Calculations on W(NtBu)2(NMe2)2 adsorbed on bare Al(111) (molecular adsorption, coverage 0.69 nm⁻²) with rev-vdW-DF2 (remark: the same calculation in r2SCAN+rVV10 missed its lab check) yield an energy of adsorption, negative when adsorption is favorable of -1.46 eV.
Calculations on a Zn atom (bonded to 4 O at 1.87 to 2.20 Å) in amorphous InZnO_x (In/Zn = 5/1) (quenched sample no. 6, free of defects) with LAK on r2SCAN geometries (remark: such values missed their lab check; a learned potential made the glass) yield a ⁶⁷Zn NMR quadrupolar coupling parameter C_Q of 39.8 MHz.
Calculations on the SiH$_{2}$Cl$_{2}$* → SiHCl$_{2}$* + H* step on Si-terminated Mo$_{3}$Si(110) at a CO precoverage of 3.0 nm⁻² (simulation cell of 1.35 nm² in the surface plane) with rev-vdW-DF2 (remark: this method missed its lab check on clean surfaces' barriers; an adsorbed state may be short-lived; it may split as it lands; the top lies below the separated reactants or products) yield a forward barrier E$_{a}$,fwd, referenced to the adsorbed reactant of 0.12 eV.
Calculations on the bond-breaking step SiH$_{4}$* → SiH$_{3}$* + H* on fluorine-precovered ruthenium (0001), 11.8 F nm⁻² (simulation cell of 1.02 nm² in the surface plane) with harmonic transition-state theory on optB88-vdW//rev-vdW-DF2 (remark: the same calculation in rev-vdW-DF2 missed its lab check on clean surfaces' barriers; an adsorbed state may be short-lived; the barrier may be too high, as the path starts above the reactants' lowest state; the layer rearranges into a higher form than its reference, and a lower one may exist; a lower path, on which other bonds change too, may exist; the barrier may be too low, as DFT didn't follow the whole path) yield a base-10 logarithm of the per-site reverse rate constant in s⁻¹ at 300 °C and unit coverages of 6.0.
Calculations on the gas-phase abstraction reaction of GeCl$_{2}$ with SiCl$_{3}$ to give GeCl and SiCl$_{4}$ with transition-state theory with Eckart tunneling on ωB97M-V//ωB97X-D3(BJ) (remark: overstated, as the saddle lies below the reactants) yield a log10 of the ratio of reaction rate to collision rate at 100 °C in the high-pressure limit of -1.9, a log10 of the ratio of reaction rate to collision rate at 200 °C in the high-pressure limit of -2.7, a log10 of the ratio of reaction rate to collision rate at 300 °C in the high-pressure limit of -3.2 and a log10 of the ratio of reaction rate to collision rate at 400 °C in the high-pressure limit of -3.6.
Calculations on the reaction O-SiCl3* + H2 → O-SiHCl2* + HCl (co-reactant's ligand exchange; following O-H* + SiCl4 → O-SiCl3* + HCl; the grafted Si is bonded to one O of the surface) on (101)-oriented alpha-cristobalite SiO$_{2}$ with a silanol number of 4.9 OH/nm2 (all single silanols) (periodic cell with a 1.63 nm² cross section) with transition-state theory on rev-vdW-DF2//r2SCAN+rVV10 (remark: r2SCAN+rVV10 missed its lab check on barriers) yield a common logarithm of the reaction rate in s⁻¹ per open site under 1 Torr of reactant gas at 100 °C of -25.0, a common logarithm of the reaction rate in s⁻¹ per open site under 1 Torr of reactant gas at 200 °C of -18.8, a common logarithm of the reaction rate in s⁻¹ per open site under 1 Torr of reactant gas at 300 °C of -14.8 and a common logarithm of the reaction rate in s⁻¹ per open site under 1 Torr of reactant gas at 400 °C of -12.0.
Calculations on the reaction CoCp2* → Co(Cp)* + (Cp)* on Co/Si-terminated CoSi(100) precovered with 14.1 Si per nm² (simulation cell of 1.56 nm² in the surface plane) with harmonic transition-state theory on rev-vdW-DF2 (remark: this method missed its lab check on clean surfaces' barriers; DFT didn't follow the whole path; may be too fast, as any rise to the separated fragments isn't counted) yield a log₁₀ of the forward rate constant k$_{f}$ (s⁻¹) at 200 °C of -1.0, a log₁₀ of the forward rate constant k$_{f}$ (s⁻¹) at 300 °C of 1.4, a log₁₀ of the forward rate constant k$_{f}$ (s⁻¹) at 400 °C of 3.2 and a log10 of the reaction probability per gas-surface collision at 300 °C of -7.2.
With HSE06 hybrid DFT, we obtain for an O vacancy with added 2 H near the interface of SiO2 on Si(001) (model 3) (a-SiO$_{2}$ side of interface 1, d = 5.6 Å) (remark: one site in one model; the passivant doesn't stay bonded at the defect; its rebonding leaves an atom further out short of a bond; the defect moves or rebonds away from this site) a net spin magnetic moment in charge state +3 of 1 μ_B and a maximum on-site spin moment from Hirshfeld partitioning, on Si, charge state +3 of 0.50 μ_B.
Calculations on the vacancy-Mg pair (V$_{\mathrm{O}}$–Mg$_{\mathrm{Al}}$) in sapphire (Al$_{2}$O$_{3}$) (net spin moment: 1 μB for charge 0, 0 μB for charge -1) with r2SCAN meta-GGA yield a ΔQ (0/-1) of 1.72 amu^½ Å and a largest atom displacement on changing charge state, 0/-1 of 0.22 Å.
With DD-PBE0 on HSE06 geometries, we obtain for a Rh interstitial in beta-Si$_{3}$N$_{4}$ (charge +1, spin 1, about S6 symmetry, nucleus: Si with 4 N at 1.72 to 1.76 Å, 3.47 Å from the atom with the most spin, mean of 6 alike) a Voronoi spin population of the atom of 0.002 electrons.
Calculations on the vacancy-B pair (V$_{\mathrm{Si}}$–B$_{\mathrm{C}}$) in 4H-SiC (on the hexagonal site of Si and the quasi-cubic site of C, magnetic moment 1 μB at charge +2 and 0 μB at charge +1, metastable configuration at charge +1) with HISS (remark: it has rearranged away from the named sites; a lower state was found; one charge is never the lowest (negative U); the same atoms are lower as another defect; such values missed their lab check) yield a ΔE$_{rel}$ at q = +2, initial geometry q = +1 of 0.41 eV, a Huang–Rhys factor on the q = +2 potential energy surface, starting from the q = +1 structure of 6.2, an effective phonon energy at charge +2, +2/+1 configuration coordinate of 59 meV, a ΔE$_{rel}$ at q = +1, initial geometry q = +2 of 0.47 eV, a Huang–Rhys factor on the q = +1 potential energy surface, starting from the q = +2 structure of 6.9 and an effective phonon energy at charge +1, +2/+1 configuration coordinate of 61 meV.
Calculations on B on Ga's site next to Mn on Ga's site in wurtzite GaN [P63mc] (charge +1, spin 3/2, about C1 symmetry, nucleus: Ga with 4 N at 1.93 to 2.00 Å, 3.11 Å from the atom with the most spin) with DD-PBE0 on HSE06 geometries (remark: the isotropic part lacks core polarization) yield a Fermi contact term for ⁶⁹Ga of 19.5 MHz and a b(⁶⁹Ga) (axial hf term, A∥ = a + 2b) of 1.46 MHz.